Formula	Symmetry	Method	Energy of formation [eV/atom]
NbRu$_{7}$	P$\bar{6}$m2, No. 187	HSE06	0.03
ZrWTiN2	Cc	PBEsol	-1.22
LiNbO3-type ZnGeO3	R3c	PBEsol	-1.62
Ta$_{3}$Zn$_{2}$Zr	Fmm2, No. 42	PET-OMat-S (machine-learned potential)	0.02